## ZrNbN2 in P-6, at the lattice parameters of ZrWN2
DFT (PBEsol) results
e-ph resistivity at 300 K (I ∥ ab): 99.37 uOhm cm
phonon contribution to the c-axis resistivity at 300 K: 48.27 uOhm cm
λ: 0.529
300 K electron mean free path: 3.358 nm

## ScTaO2 in R3m
DFT (PBEsol) results
e-ph resistivity at 300 K (I ∥ ab): 32.59 uOhm cm
phonon contribution to the c-axis resistivity at 300 K: 211.8 uOhm cm
λ: 0.518
300 K electron mean free path: 6.121 nm

## TaMo4 in I4/mmm
r2SCAN meta-GGA results
e-ph resistivity at 300 K (I ∥ ab): 4.742 uOhm cm
phonon contribution to the c-axis resistivity at 300 K: 5.739 uOhm cm
λ: 0.218
300 K electron mean free path: 22.20 nm

## PdIn in P6/mmm
r2SCAN meta-GGA results
e-ph resistivity at 300 K (I ∥ ab): 30.35 uOhm cm
phonon contribution to the c-axis resistivity at 300 K: 4.863 uOhm cm
λ: 0.317
300 K electron mean free path: 13.23 nm

## TaCu in P4/mmm
r2SCAN meta-GGA results
e-ph resistivity at 300 K (I ∥ ab): 12.10 uOhm cm
phonon contribution to the c-axis resistivity at 300 K: 27.30 uOhm cm
λ: 0.611
300 K electron mean free path: 5.253 nm

## Ba2CuSi in R3m
r2SCAN meta-GGA results
e-ph resistivity at 300 K (I ∥ ab): 41.66 uOhm cm
phonon contribution to the c-axis resistivity at 300 K: 110.4 uOhm cm
λ: 0.346
300 K electron mean free path: 8.320 nm

## NbWC in P3m1
r2SCAN meta-GGA results
e-ph resistivity at 300 K (I ∥ ab): 13.44 uOhm cm
phonon contribution to the c-axis resistivity at 300 K: 10.34 uOhm cm
λ: 0.375
300 K electron mean free path: 9.159 nm

## HfNbV2N4 in P3m1
r2SCAN meta-GGA results
e-ph resistivity at 300 K (I ∥ ab): 24.76 uOhm cm
phonon contribution to the c-axis resistivity at 300 K: 294.0 uOhm cm
λ: 0.232
300 K electron mean free path: 7.568 nm

## Sc2MgSi2 in P4/mbm
r2SCAN meta-GGA results
e-ph resistivity at 300 K (I ∥ ab): 35.76 uOhm cm
phonon contribution to the c-axis resistivity at 300 K: 21.55 uOhm cm
λ: 0.199
300 K electron mean free path: 10.27 nm

## Y2CdCu3 in P4mm
r2SCAN meta-GGA results
e-ph resistivity at 300 K (I ∥ ab): 17.25 uOhm cm
phonon contribution to the c-axis resistivity at 300 K: 43.95 uOhm cm
λ: 0.253
300 K electron mean free path: 11.03 nm

## Pd2Cu3In in P-62m, at the lattice parameters of Au2Cu3In
DFT (PBEsol) results
e-ph resistivity at 300 K (I ∥ ab): 8.802 uOhm cm
phonon contribution to the c-axis resistivity at 300 K: 8.801 uOhm cm
λ: 0.298
300 K electron mean free path: 13.18 nm

## Sc2PdAg in P4/mmm
r2SCAN meta-GGA results
e-ph resistivity at 300 K (I ∥ ab): 16.98 uOhm cm
phonon contribution to the c-axis resistivity at 300 K: 17.67 uOhm cm
λ: 0.451
300 K electron mean free path: 5.006 nm

## Ti6O in P-31m
DFT (PBEsol) results
e-ph resistivity at 300 K (I ∥ ab): 95.91 uOhm cm
phonon contribution to the c-axis resistivity at 300 K: 36.55 uOhm cm
λ: 0.359
300 K electron mean free path: 3.193 nm

## Ba3Sr in P4/mmm
r2SCAN meta-GGA results
e-ph resistivity at 300 K (I ∥ ab): 44.16 uOhm cm
phonon contribution to the c-axis resistivity at 300 K: 50.67 uOhm cm
λ: 0.263
300 K electron mean free path: 9.537 nm

## BaCaIrGa in R3m
r2SCAN meta-GGA results
e-ph resistivity at 300 K (I ∥ ab): 91.64 uOhm cm
phonon contribution to the c-axis resistivity at 300 K: 96.74 uOhm cm
λ: 0.438
300 K electron mean free path: 5.600 nm

## TaMoN2 in P321
DFT (PBEsol) results
remark: doubtful
e-ph resistivity at 300 K (I ∥ ab): 149.9 uOhm cm
phonon contribution to the c-axis resistivity at 300 K: 111.4 uOhm cm
λ: 1.043
300 K electron mean free path: 1.380 nm